HSE06 gives SnGeSi<sub>2</sub>O<sub>8</sub> (Cmmm) a calculated VBM–CBM gap of 4.60 eV.